monoclinic Sc3Pd2Al4 in C2/m, no. 12 by DFT-r2SCAN -> interband ε2 (0.5 eV) 53, interband ε2 (0.75 eV) 52, interband ε2 (1 eV) 47, interband ε2 (1.25 eV) 29, interband ε2 (1.5 eV) 24, interband ε2 (2 eV) 14
AgAsS2 in P21 by DFT-r2SCAN -> electrons per atom (filled shells, Ag 4d) 9.9, band centre from the valence band top (filled shells, Ag 4d) -3.27 eV, electrons per atom (filled shells, As 4s) 1.8, band centre from the valence band top (filled shells, As 4s) -10.49 eV, electrons per atom (filled shells, As 4p) 2.7, electrons per atom (filled shells, S 3p) 4.6
NaMnI3 in P21/m by r2SCAN+U+rVV10 -> sizes of spin moments (with spin-orbit coupling, Mn) 4.61 μB
CaLaAu4Zn2 in P4/mmm by DFT-r2SCAN -> states at the Fermi level 0.46 per eV per atom